{"compound": "Zn2SbAs", "space_group": "P212121", "method": "G0W0 from r2SCAN (with r2SCAN's spin-orbit coupling added)", "calculated spin-orbit-corrected G0W0 minimum direct gap [eV]": 0.78, "calculated energy of the minimum direct gap above Eg in G₀W₀ with SO coupling [eV]": 0.34}